Computed values

Compound	Case	Functional	max. long-lived d moment (PM state) [μB]	Largest instantaneous d-shell magnetic moment [μB]
Co-åkermanite (Ca<sub>2</sub>CoSi<sub>2</sub>O<sub>7</sub>)	Al replacing Co, 1 of 4 replaced	PBEsol+DMFT	2.877	2.902